Computed values

Within r2SCAN+rVV10, ordered SnS₀.₅Se₁.₅ (P1̄) is found to have a lattice constant a of 6.658 angstrom, a b of 7.565 angstrom, a c-axis lattice parameter of 7.566 angstrom, a density ρ of 5.398 g/cm^3 and a mean distance to the closest neighbouring atom of 2.647 angstrom.
HgI (Cmme) was studied in rVV10, where its lowest Γ-point phonon frequency excluding acoustic modes (imaginary reported as negative) equals -56.99 cm⁻¹.